Q: What does r2SCAN+rVV10 on r2SCAN geometries give for interstitial Mg in amorphous MgAl$_2$O$_4$ (charge state q = +2, electron chemical potential at midgap, average over the cells' most stable sites) (remark: not checked against measurements; a learned potential made the glass)?
A: The solution energy relative to bulk Mg is -1.96 eV and the E$_{sol}$ (ref. free Mg atom) is -3.77 eV.

Q: What does transition-state theory on optB88-vdW//r2SCAN+rVV10 (no better than guessing on published processes) give for the initial uptake of tricarbonyl(trimethylenemethane)ruthenium after the inhibitor butanal (100 Pa; a full layer wherever it stays) on adsorbate-free Ru(0001) versus β-phase Si$_3$N$_4$(0001) with coverages of 6.0 OH nm⁻² and 6.0 NH nm⁻² (precursor partial pressure 10 Pa) (remark: r2SCAN+rVV10 missed its lab check on sticking probabilities; first steps on ideal surfaces, not a film's selectivity; the limits are for a further step that takes 1 s or no time; the slab has a lower form; this approach missed its lab check on selectivity; uptake on Ru(0001) may be too high; uptake on hydroxylated Si3N4 may be too low)?
A: The lower limit of log10(uptake rate on Ru(0001) / uptake rate on hydroxylated Si$_3$N$_4$) at 250 °C is 2.7, the lower limit of log10(uptake rate on Ru(0001) / uptake rate on hydroxylated Si$_3$N$_4$) at 350 °C is 2.2, the upper bound of log10 of the Ru(0001)-to-hydroxylated-Si$_3$N$_4$ uptake-rate ratio at 250 °C is 3.9 and the upper bound of log10 of the Ru(0001)-to-hydroxylated-Si$_3$N$_4$ uptake-rate ratio at 350 °C is 4.3.

Task: estimate the r2SCAN ΔSCF on r2SCAN+rVV10 geometries result for a Ge atom (in GeH; bonded to H, and to 3 Ru of the surface) of reacted GeH4 (split into GeH (on Ru) and 3 × H (on Ru)) on bare (0001)-oriented ruthenium surface (θ = 0.99 nm⁻²) (remark: its lab check passed, but had no case like this; a 3p hole stands in for the 3d one; other products may be lower).
Answer: binding energy E$_b$ of the germanium 3d5/2 level with respect to the Fermi energy after calibration to one experimental line 28.63 eV

Task: estimate the HSE06 result for N_O with added F near the a-Al$_2$O$_3$/a-InGaZnO$_4$ interface (distance from interface 1 into the amorphous InGaZnO$_4$: 6.5 Å) (remark: one site in one model; not checked against measurements).
Answer: fluorine binding energy (positive when bound, relative to the free atom) for a charge-conserving reaction at q = -1 2.52 eV and detachment energy of fluorine as a free atom when the Fermi level lies at the conduction band edge of amorphous InGaZnO$_4$ 3.30 eV